Simulation summary

Interstitial H in rutile SnO2 [P42/mnm] (charge +1) was studied in r2SCAN, where its shortest H–Sn interatomic distance equals 2.43 Å, its H–Sn stretching force constant for the nearest Sn atom equals 2.5 eV/Å², its d(H–O) for the 5th–6th nearest O atoms equals 2.49 Å, its H–O stretching force constant for the 5th to 6th nearest O atoms equals -0.4 eV/Å², its distance from H to each of its 2nd to 3rd closest Sn neighbors equals 2.59 Å and its H–Sn stretching force constant for the 2nd to 3rd nearest Sn atoms equals 1.8 eV/Å².